4H-SiC (P63mc), Mg on Si's site next to O on C's site, 4H polytype, charge -1, spin 1/2, on the hexagonal site of C and the quasi-cubic site of Si, about Cs symmetry, nucleus: Mg with 1 O at 2.05 Å and 3 C at 2.07 to 2.10 Å, part of the defect, 3.42 Å from the atom with the most spin / HSE06 hybrid DFT (remark: the isotropic part lacks core polarization) / ²⁵Mg A-tensor eigenvalue closest to zero -0.71 MHz / ²⁵Mg principal hyperfine coupling constant of intermediate magnitude -0.72 MHz / magnesium-25 hyperfine interaction along the principal axis of strongest coupling -0.98 MHz
MgO (Fm-3m), Ti on Mg's site, charge +1, spin 1/2, about D4h symmetry, nucleus: Mg with 6 O at 2.08 to 2.13 Å, 3.0 Å from the atom with the most spin, mean of 4 alike / HSE06 hybrid DFT (remark: the isotropic part lacks core polarization) / ²⁵Mg A-tensor eigenvalue closest to zero -0.36 MHz / ²⁵Mg principal hyperfine coupling constant of intermediate magnitude -0.37 MHz / magnesium-25 hyperfine interaction along the principal axis of strongest coupling -0.85 MHz